## CuNi₄Se₅ (space group #15)
r2SCAN+rVV10 results
calculated band gap: 0.00 eV

## AgScS₂ (space group #156)
HSE results
calculated band gap: 2.57 eV